Relaxed structures from a DFT study of P substituting for Cu at the coincidence interface of Al-terminated θ-CuAl2(001) with N-terminated WC-type TaN(0001)

They can include metastable forms and reference structures, such as a clean host or a free molecule. Learned potentials proposed many of the starting structures, and made any amorphous part.

A slab (Al70Cu34N60PTa45), relaxed in r2SCAN with the first 48 atoms held:
210
Lattice="6.0007 6.0007 0 -12.0015 6.0007 0 0 0 35.67" pbc="T T F"
Ta 0.441 1.294 13.439
Ta 2.414 3.296 13.401
Ta -6.003 5.741 13.444
Ta -8.792 6.501 13.379
Ta -3.972 7.672 13.428
Ta -4.737 10.483 13.443
Ta -2.379 2.1 13.466
Ta -5.167 2.895 13.484
Ta -0.363 4.107 13.478
Ta -3.17 4.881 13.535
Ta 4.445 5.267 13.467
Ta 1.62 6.073 13.479
Ta -1.151 6.881 13.515
Ta -6.811 8.509 13.485
Ta -2.006 9.705 13.464
N 0.851 2.896 14.829
N -1.916 3.66 14.823
N -4.884 4.519 14.79
N -7.643 5.353 14.808
N 0.045 5.705 14.819
N -10.351 6.089 14.806
N -2.757 6.54 14.824
N -5.588 7.357 14.766
N 2.057 7.645 14.844
N -8.462 8.091 14.787
N -3.585 9.213 14.848
N -1.157 0.886 14.882
N 2.834 4.846 14.869
N -6.291 10.122 14.871
N -0.752 8.518 15.038
Al -6.489 4.3 15.822
Al -5.239 8.851 15.843
Al -0.708 2.571 15.868
Al 3.184 6.413 15.864
Al -8.789 6.513 15.942
Al -2.411 8.03 15.896
Al -5.866 11.696 15.854
Al 2.431 3.262 15.98
Cu -4.394 6.072 15.993
Al 0.871 7.958 16.275
Cu -2.256 4.601 16.615
Al 0.235 5.35 16.665
Al -6.303 6.619 17.544
Al -4.516 4.263 17.617
Cu -1.063 0.654 17.703
Cu -2.762 2.56 17.84
Cu -3.429 9.233 17.809
Cu -8.434 8.206 17.868
N -1.25 0.969 6.515
N 0.751 2.969 6.51
N -2.046 3.766 6.535
N -4.841 4.563 6.535
N 2.753 4.971 6.513
N -7.643 5.363 6.508
N -0.045 5.766 6.534
N -10.449 6.167 6.499
N -2.842 6.563 6.536
N -5.645 7.365 6.513
N 1.955 7.767 6.533
N -8.447 8.17 6.498
N -0.841 8.562 6.533
N -3.643 9.365 6.512
N -6.45 10.17 6.506
Ta 0.403 1.316 7.564
Ta -2.394 2.114 7.592
Ta -5.192 2.912 7.6
Ta 2.405 3.317 7.561
Ta -0.393 4.114 7.589
Ta -3.191 4.912 7.605
Ta 4.405 5.317 7.573
Ta -5.994 5.714 7.578
Ta 1.607 6.115 7.591
Ta -8.796 6.516 7.553
Ta -1.191 6.912 7.603
Ta -3.994 7.715 7.579
Ta -6.795 8.516 7.566
Ta -1.992 9.714 7.578
Ta -4.796 10.516 7.564
N -1.177 0.893 9.141
N 0.822 2.896 9.135
N 2.827 4.899 9.139
N -7.568 5.285 9.136
N -10.377 6.09 9.124
N -5.571 7.291 9.14
N -8.372 8.095 9.124
N -3.567 9.287 9.14
N -6.373 10.092 9.134
N -1.975 3.694 9.162
N -4.768 4.488 9.164
N 0.027 5.695 9.161
N -2.766 6.486 9.165
N 2.027 7.694 9.161
N -0.768 8.487 9.162
Ta 0.423 1.292 10.541
Ta 2.426 3.294 10.534
Ta -8.775 6.49 10.525
Ta -6.774 8.494 10.546
Ta -4.773 10.489 10.542
Ta -2.374 2.093 10.571
Ta -5.172 2.892 10.581
Ta -0.375 4.094 10.568
Ta -3.172 4.889 10.589
Ta 4.429 5.293 10.554
Ta -5.972 5.692 10.555
Ta 1.628 6.094 10.569
Ta -1.17 6.891 10.585
Ta -3.97 7.686 10.554
Ta -1.968 9.687 10.557
N -1.175 0.89 11.993
N 0.82 2.891 11.977
N -1.981 3.698 12.025
N -4.779 4.498 12.027
N 2.835 4.899 11.992
N -7.58 5.293 11.98
N 0.025 5.701 12.018
N -10.387 6.095 11.968
N -2.764 6.479 12.026
N -5.59 7.309 11.982
N 2.022 7.7 12.018
N -8.379 8.103 11.964
N -0.774 8.499 12.023
N -3.571 9.29 11.986
N -6.373 10.095 11.997
Cu -10.69 7.286 17.71
Cu 2.16 6.393 18.085
Cu -0.373 3.375 18.174
Cu -6.945 3.894 18.201
Cu -3.777 6.674 18.223
Cu -6.073 9.117 18.197
Al -8.82 5.534 18.521
Al 3.863 4.605 18.905
Al -2.313 4.726 19.21
Al -1.671 7.642 19.174
Al -5.514 11.449 19.372
Al 0.301 5.627 19.53
Al 1.751 2.9 19.646
Al -4.381 2.485 19.709
Al -1.493 1.471 19.812
Al -5.572 5.452 19.803
Al -7.341 7.444 19.909
Al -4.375 8.567 19.907
Cu -6.507 3.331 20.619
Cu -0.514 3.547 20.649
Cu 2.446 6.289 20.595
Cu -9.583 6.579 20.618
Cu -3.475 6.383 20.674
Cu -6.486 9.529 20.73
Al -7.609 5.407 21.795
Al 4.485 5.466 21.834
Al 0.42 1.425 21.877
Al -2.649 2.506 21.942
Al -1.487 5.5 21.903
Al 0.421 7.366 21.934
Al -2.536 8.454 21.872
Al -4.459 10.441 21.931
Al -4.489 4.339 21.976
Al 1.487 4.419 22.006
Al -5.64 7.346 22.007
Al -8.613 8.526 22.084
Cu -6.566 3.425 23.053
Cu -0.561 3.459 23.058
Cu -3.532 6.422 23.078
Cu 2.416 6.429 23.11
Cu -9.588 6.436 23.21
Cu -6.535 9.446 23.241
Al -1.656 1.51 24.143
Al -8.604 4.367 24.14
Al -5.751 11.603 24.092
Al -2.628 4.349 24.22
Al 3.435 4.466 24.222
Al -5.612 5.462 24.219
Al -1.517 7.363 24.221
Al -4.511 8.418 24.19
Al 1.499 2.502 24.303
Al 0.397 5.442 24.323
Al -4.593 2.39 24.366
Al -7.539 7.364 24.356
Cu -0.514 3.325 25.508
Cu -3.468 6.516 25.545
Cu -0.699 9.328 25.501
Al -6.392 9.598 25.947
Al -9.894 6.117 25.98
Al 2.554 6.399 26.029
Cu 0.068 7.121 26.235
Cu -5.671 7.118 26.309
Al -0.58 0.857 26.392
Cu -2.752 2.732 26.364
Al -3.172 8.99 26.362
Al -4.617 4.416 26.483
Cu 3.195 4.094 26.634
Al -1.737 5.203 26.604
Al -7.39 5.338 26.571
Cu 1.441 2.373 26.839
Cu -8.058 7.708 26.806
Cu 0.815 4.892 26.861
Al -0.664 8.986 27.955
Al -0.554 3.276 28.143
Al -3.408 6.858 28.143
Al -4.441 10.321 28.246
Al -7.087 10.902 28.339
Al -2.332 1.378 28.574
Al -6.189 8.222 28.551
Al 0.747 0.891 28.747
Al -3.26 3.986 28.708
Al -0.328 6.145 28.673
Al -5.668 5.504 28.814
Al 2.215 5.208 28.904
Al -8.389 6.11 28.939
Al -8.993 8.74 28.902
P -1.739 7.742 29.641

A slab (Al70Cu35N60Ta45), relaxed in r2SCAN with the first 48 atoms held:
210
Lattice="6.0007 6.0007 0 -12.0015 6.0007 0 0 0 35.67" pbc="T T F"
Ta 0.441 1.294 13.439
Ta 2.414 3.296 13.401
Ta -6.003 5.741 13.444
Ta -8.792 6.501 13.379
Ta -3.972 7.672 13.428
Ta -4.737 10.483 13.443
Ta -2.379 2.1 13.466
Ta -5.167 2.895 13.484
Ta -0.363 4.107 13.478
Ta -3.17 4.881 13.535
Ta 4.445 5.267 13.467
Ta 1.62 6.073 13.479
Ta -1.151 6.881 13.515
Ta -6.811 8.509 13.485
Ta -2.006 9.705 13.464
N 0.851 2.896 14.829
N -1.916 3.66 14.823
N -4.884 4.519 14.79
N -7.643 5.353 14.808
N 0.045 5.705 14.819
N -10.351 6.089 14.806
N -2.757 6.54 14.824
N -5.588 7.357 14.766
N 2.057 7.645 14.844
N -8.462 8.091 14.787
N -3.585 9.213 14.848
N -1.157 0.886 14.882
N 2.834 4.846 14.869
N -6.291 10.122 14.871
N -0.752 8.518 15.038
Al -6.489 4.3 15.822
Al -5.239 8.851 15.843
Al -0.708 2.571 15.868
Al 3.184 6.413 15.864
Al -8.789 6.513 15.942
Al -2.411 8.03 15.896
Al -5.866 11.696 15.854
Al 2.431 3.262 15.98
Cu -4.394 6.072 15.993
Al 0.871 7.958 16.275
Cu -2.256 4.601 16.615
Al 0.235 5.35 16.665
Al -6.303 6.619 17.544
Al -4.516 4.263 17.617
Cu -1.063 0.654 17.703
Cu -2.762 2.56 17.84
Cu -3.429 9.233 17.809
Cu -8.434 8.206 17.868
N -1.25 0.968 6.515
N 0.751 2.969 6.51
N -2.046 3.766 6.535
N -4.841 4.563 6.535
N 2.753 4.971 6.513
N -7.643 5.363 6.508
N -0.045 5.766 6.534
N -10.449 6.167 6.499
N -2.842 6.563 6.536
N -5.645 7.365 6.512
N 1.955 7.767 6.533
N -8.447 8.169 6.498
N -0.841 8.562 6.533
N -3.644 9.365 6.512
N -6.45 10.17 6.506
Ta 0.403 1.316 7.564
Ta -2.394 2.114 7.592
Ta -5.192 2.912 7.6
Ta 2.405 3.318 7.561
Ta -0.393 4.114 7.589
Ta -3.191 4.912 7.605
Ta 4.405 5.317 7.573
Ta -5.994 5.714 7.578
Ta 1.607 6.115 7.591
Ta -8.796 6.516 7.553
Ta -1.191 6.912 7.603
Ta -3.994 7.715 7.579
Ta -6.795 8.516 7.566
Ta -1.992 9.714 7.578
Ta -4.796 10.516 7.564
N -1.177 0.893 9.141
N 0.822 2.896 9.135
N 2.827 4.899 9.139
N -7.568 5.285 9.136
N -10.377 6.09 9.124
N -5.57 7.291 9.14
N -8.372 8.095 9.124
N -3.567 9.287 9.14
N -6.373 10.092 9.134
N -1.975 3.694 9.162
N -4.768 4.488 9.163
N 0.027 5.695 9.161
N -2.766 6.486 9.165
N 2.027 7.694 9.161
N -0.768 8.487 9.162
Ta 0.423 1.292 10.541
Ta 2.426 3.295 10.534
Ta -8.775 6.49 10.525
Ta -6.774 8.494 10.546
Ta -4.773 10.489 10.542
Ta -2.374 2.093 10.57
Ta -5.172 2.892 10.581
Ta -0.375 4.093 10.568
Ta -3.172 4.889 10.588
Ta 4.429 5.293 10.554
Ta -5.972 5.692 10.555
Ta 1.628 6.094 10.569
Ta -1.17 6.891 10.585
Ta -3.97 7.686 10.554
Ta -1.968 9.687 10.557
N -1.175 0.89 11.993
N 0.82 2.891 11.977
N -1.981 3.698 12.025
N -4.779 4.498 12.026
N 2.835 4.899 11.992
N -7.58 5.293 11.98
N 0.025 5.701 12.018
N -10.387 6.095 11.968
N -2.764 6.479 12.026
N -5.59 7.309 11.982
N 2.022 7.7 12.018
N -8.379 8.103 11.964
N -0.774 8.499 12.023
N -3.571 9.29 11.986
N -6.373 10.095 11.997
Cu -10.69 7.283 17.712
Cu 2.159 6.394 18.086
Cu -0.38 3.383 18.172
Cu -6.946 3.891 18.2
Cu -3.788 6.681 18.226
Cu -6.071 9.119 18.198
Al -8.813 5.531 18.535
Al 3.87 4.602 18.901
Al -2.334 4.719 19.221
Al -1.676 7.644 19.173
Al -5.518 11.463 19.393
Al 0.286 5.637 19.53
Al 1.745 2.907 19.64
Al -4.387 2.492 19.705
Al -1.501 1.476 19.808
Al -5.579 5.459 19.802
Al -7.329 7.454 19.915
Al -4.372 8.592 19.915
Cu -6.512 3.343 20.614
Cu -0.521 3.55 20.643
Cu 2.435 6.296 20.589
Cu -9.576 6.593 20.622
Cu -3.482 6.402 20.675
Cu -6.486 9.541 20.746
Al -7.603 5.429 21.827
Al 4.473 5.477 21.836
Al 0.414 1.433 21.867
Al -2.658 2.509 21.932
Al -1.5 5.501 21.894
Al 0.405 7.367 21.925
Al -2.546 8.478 21.882
Al -4.453 10.451 21.944
Al -4.482 4.355 21.963
Al 1.48 4.418 22
Al -5.623 7.387 22.032
Al -8.608 8.543 22.084
Cu -6.56 3.439 23.032
Cu -0.574 3.458 23.05
Cu -3.542 6.437 23.074
Cu 2.396 6.433 23.101
Cu -9.588 6.437 23.206
Cu -6.519 9.447 23.271
Al -1.682 1.509 24.136
Al -5.764 11.618 24.076
Al -8.582 4.362 24.229
Al -2.63 4.359 24.226
Al 3.424 4.492 24.223
Al -5.624 5.484 24.189
Al -1.535 7.401 24.187
Al 1.494 2.523 24.296
Al 0.366 5.446 24.302
Al -4.465 8.46 24.312
Al -4.569 2.389 24.358
Al -7.564 7.376 24.361
Cu -0.544 3.336 25.486
Cu -6.559 3.38 25.473
Cu -3.505 6.504 25.522
Al -9.915 6.191 25.914
Al -6.446 9.613 25.948
Al 2.462 6.425 26.068
Cu -5.748 7.147 26.248
Cu -0.081 7.072 26.189
Al -0.645 0.828 26.386
Cu -2.729 2.713 26.389
Al -4.591 4.508 26.474
Al -2.711 8.681 26.533
Cu 3.158 4.131 26.623
Al -7.444 5.349 26.567
Al -1.812 5.191 26.674
Cu 1.378 2.389 26.817
Cu -8.131 7.755 26.807
Cu 0.744 4.887 26.863
Al -0.055 8.775 28.03
Al -4.532 10.284 28.036
Al -3.715 6.677 28.126
Al -0.581 3.272 28.157
Al 4.843 4.853 28.381
Al -2.365 1.383 28.611
Al -6.276 8.135 28.552
Cu -2.142 9.966 28.584
Al 0.618 0.886 28.733
Al -0.493 6.219 28.727
Al -3.45 3.902 28.766
Al 2.077 5.301 28.915
Al -5.961 5.354 28.925
Al -8.65 6.284 28.931
Al -9.117 8.848 28.884

A slab (Al70Cu34N60PTa45), relaxed in r2SCAN with the first 48 atoms held:
210
Lattice="6.0007 6.0007 0 -12.0015 6.0007 0 0 0 35.67" pbc="T T F"
Ta 0.441 1.294 13.439
Ta 2.414 3.296 13.401
Ta -6.003 5.741 13.444
Ta -8.792 6.501 13.379
Ta -3.972 7.672 13.428
Ta -4.737 10.483 13.443
Ta -2.379 2.1 13.466
Ta -5.167 2.895 13.484
Ta -0.363 4.107 13.478
Ta -3.17 4.881 13.535
Ta 4.445 5.267 13.467
Ta 1.62 6.073 13.479
Ta -1.151 6.881 13.515
Ta -6.811 8.509 13.485
Ta -2.006 9.705 13.464
N 0.851 2.896 14.829
N -1.916 3.66 14.823
N -4.884 4.519 14.79
N -7.643 5.353 14.808
N 0.045 5.705 14.819
N -10.351 6.089 14.806
N -2.757 6.54 14.824
N -5.588 7.357 14.766
N 2.057 7.645 14.844
N -8.462 8.091 14.787
N -3.585 9.213 14.848
N -1.157 0.886 14.882
N 2.834 4.846 14.869
N -6.291 10.122 14.871
N -0.752 8.518 15.038
Al -6.489 4.3 15.822
Al -5.239 8.851 15.843
Al -0.708 2.571 15.868
Al 3.184 6.413 15.864
Al -8.789 6.513 15.942
Al -2.411 8.03 15.896
Al -5.866 11.696 15.854
Al 2.431 3.262 15.98
Cu -4.394 6.072 15.993
Al 0.871 7.958 16.275
Cu -2.256 4.601 16.615
Al 0.235 5.35 16.665
Al -6.303 6.619 17.544
Al -4.516 4.263 17.617
Cu -1.063 0.654 17.703
Cu -2.762 2.56 17.84
Cu -3.429 9.233 17.809
Cu -8.434 8.206 17.868
N -1.25 0.968 6.515
N 0.751 2.969 6.51
N -2.046 3.766 6.535
N -4.841 4.563 6.535
N 2.753 4.971 6.513
N -7.643 5.363 6.508
N -0.045 5.766 6.534
N -10.449 6.167 6.499
N -2.842 6.563 6.536
N -5.645 7.365 6.512
N 1.955 7.767 6.533
N -8.447 8.169 6.498
N -0.841 8.562 6.533
N -3.644 9.365 6.512
N -6.45 10.17 6.506
Ta 0.403 1.316 7.564
Ta -2.394 2.114 7.592
Ta -5.192 2.912 7.6
Ta 2.405 3.317 7.561
Ta -0.393 4.114 7.589
Ta -3.191 4.912 7.605
Ta 4.405 5.317 7.573
Ta -5.994 5.714 7.578
Ta 1.607 6.115 7.591
Ta -8.796 6.516 7.553
Ta -1.191 6.912 7.603
Ta -3.994 7.715 7.578
Ta -6.795 8.516 7.566
Ta -1.993 9.714 7.578
Ta -4.796 10.516 7.564
N -1.177 0.893 9.141
N 0.822 2.896 9.135
N 2.827 4.899 9.139
N -7.568 5.285 9.136
N -10.377 6.09 9.124
N -5.571 7.291 9.14
N -8.372 8.095 9.124
N -3.567 9.287 9.14
N -6.373 10.092 9.133
N -1.975 3.694 9.162
N -4.768 4.488 9.163
N 0.027 5.695 9.161
N -2.765 6.486 9.165
N 2.027 7.694 9.161
N -0.768 8.487 9.162
Ta 0.423 1.292 10.541
Ta 2.426 3.294 10.534
Ta -8.775 6.49 10.524
Ta -6.774 8.494 10.546
Ta -4.773 10.489 10.542
Ta -2.374 2.093 10.57
Ta -5.172 2.892 10.581
Ta -0.375 4.093 10.568
Ta -3.172 4.889 10.588
Ta 4.429 5.293 10.554
Ta -5.972 5.692 10.555
Ta 1.628 6.094 10.569
Ta -1.17 6.891 10.585
Ta -3.97 7.686 10.554
Ta -1.968 9.687 10.557
N -1.175 0.89 11.993
N 0.82 2.891 11.977
N -1.981 3.698 12.025
N -4.779 4.498 12.026
N 2.835 4.899 11.992
N -7.58 5.293 11.98
N 0.025 5.701 12.019
N -10.387 6.095 11.968
N -2.764 6.479 12.026
N -5.591 7.309 11.982
N 2.022 7.7 12.018
N -8.379 8.102 11.964
N -0.774 8.499 12.023
N -3.571 9.291 11.986
N -6.373 10.095 11.997
Cu -10.679 7.257 17.723
Cu 2.156 6.409 18.08
Cu -0.399 3.389 18.165
Cu -6.94 3.843 18.214
Cu -6.056 9.084 18.202
Cu -3.798 6.683 18.259
Al -8.789 5.519 18.514
Al 3.867 4.606 18.891
Al -2.345 4.75 19.231
Al -1.691 7.627 19.24
Al -5.509 11.419 19.334
Al 0.294 5.636 19.515
Al 1.721 2.947 19.575
Al -4.425 2.526 19.709
Al -1.518 1.474 19.804
Al -5.57 5.413 19.817
Al -7.302 7.436 19.901
Al -4.35 8.583 19.934
Cu -9.595 6.623 20.549
Cu -0.557 3.568 20.623
Cu 2.414 6.363 20.593
Cu -6.541 3.329 20.693
Cu -6.486 9.533 20.731
Cu -3.514 6.396 20.762
Al 0.392 1.451 21.825
Al -7.602 5.409 21.765
Al 4.439 5.473 21.804
Al -2.678 2.519 21.942
Al 1.464 4.459 21.913
Al -1.504 5.546 21.928
Al -4.443 10.457 21.883
Al -4.526 4.368 22.031
Al -5.637 7.344 22.046
Al 0.416 7.39 21.983
Al -2.525 8.443 21.97
Al -8.659 8.575 21.975
Cu -0.585 3.466 23.012
Cu -9.622 6.463 23.096
Cu 2.435 6.468 23.128
Cu -6.553 3.406 23.174
Cu -3.547 6.481 23.206
Cu -6.565 9.421 23.229
Al -5.825 11.614 23.956
Al -8.525 4.447 24.138
Al -1.632 1.579 24.211
Al -2.66 4.355 24.158
Al 3.285 4.399 24.184
Al 0.423 5.44 24.162
Al -7.632 7.386 24.227
Al -4.422 8.611 24.242
Al 1.39 2.507 24.287
Al -5.678 5.487 24.256
Al -4.633 2.436 24.419
Al -1.531 7.365 24.515
Cu -0.575 3.548 25.491
Al -9.832 6.197 25.624
Cu -3.801 6.607 25.628
Cu -6.715 3.479 25.681
Al -6.623 9.563 25.752
Al 2.542 6.443 25.946
Cu -2.794 2.825 26.219
Cu 1.702 4.18 26.309
Cu 0.12 6.127 26.447
Al 5.288 6.296 26.395
Al -7.104 6.073 26.547
Cu -8.623 8.268 26.475
Al -2.094 5.218 26.637
Al -4.713 4.534 26.682
Cu 0.96 1.925 26.803
Al -2.932 9.941 26.826
P -4.777 8.447 26.863
Cu -1.692 7.665 27.144
Cu 1.196 8.128 27.504
Al 3.763 4.575 27.756
Al -0.531 3.521 28.009
Al -9.34 6.257 28.311
Al -3.761 6.621 28.291
Al -5.551 10.407 28.28
Al -6.698 3.527 28.364
Al -2.519 1.342 28.495
Al 1.415 5.622 28.582
Al -7.27 8.217 28.68
Al -3.184 3.885 28.827
Al 2.048 2.874 28.867
Al 0.066 0.977 28.994
Al -1.141 6.08 29.01
Al -6.162 5.901 29.126
